* GdOSe (I4/mmm): r²SCAN energetic preference for ferromagnetism over the lowest-lying alternative ordering -4 meV per magnetic atom
* Ag2ZnIBr3 (R-3m): r2SCAN+rVV10 average volume per atom 27.5 A^3/atom
* 2H-lead diiodide, (10-12) slab: r2SCAN+rVV10 surface energy σ 0.23 J/m2
* ZnSe, doped with 10^17.7 cm⁻³ Na and 10^16 cm⁻³ Be, grown at 1000 °C with anion share 0.9: r2SCAN log10 hole carrier concentration (cm-3) 17.93, acceptor binding energy 0.0820 eV, dopant supersaturation -0.449 eV
* GaN: GaN with 1 F, 1 O and 2 H added, and 1 Ga and 1 N removed, in charge state −1, structure 0a6bfa: PBEsol energy relative to the initial configuration 0.35 eV
* 0.96-micron-thick Al2AsSb with 1E15/cm³ doping: GGA-PBEsol formation enthalpy from the binaries 33.3 meV atom⁻¹
* CoPrSn3 (I4mm): r²SCAN average volume per atom 23.5 A^3/atom
* Rh4Ir2P (P4/mmm): r²SCAN heat of formation -0.23 eV per atom